Crystal; Case; Theory; Remark; out-of-plane internal field E_int in the film (positive if parallel to the polarization) [MV/cm]
orthorhombic (Pca2_1) Hf₀.₅Zr₀.₅O₂(001) ferroelectric capacitor with Ti-terminated TiN(111) electrodes at zero bias; 8 cation planes thick, ordered alloy, rock-salt TiN strained to fit the film, abrupt single-domain model, polarization counted from cubic fluorite, with 1/2 O removed and 1/2 N added for each outermost cation at its top interface, polarized toward the top interface; r²SCAN+rVV10; "not checked against measurements; the film became distorted at an interface"; -2.6